{"formula": "Ca0.25Sr0.75V4O9", "sg": "P4/n, #85", "case": "configurationally random alloy", "xc": "HSE06", "calculated band gap [eV]": 3.99}
{"formula": "Ba2TaO5", "sg": "Pnma", "case": "(001) surface, ending in Ba over O", "xc": "r2SCAN", "local magnetic moment of the topmost O atoms [μ_B]": 0.37}
{"formula": "CdGaON", "sg": "Pca21", "case": "Li on Cd's site, in equilibrium with the phases into which the crystal would decompose", "xc": "r2SCAN with HSE06 band edges", "formation energy ΔEf with the Fermi level at the center of the bandgap [eV]": 2.50}
{"formula": "alpha-TeO2", "sg": "P41212", "case": "interstitial Cu, in the growth that favours it most", "xc": "r2SCAN with HSE06 band edges", "formation energy ΔEf with the Fermi level at the center of the bandgap [eV]": 1.39}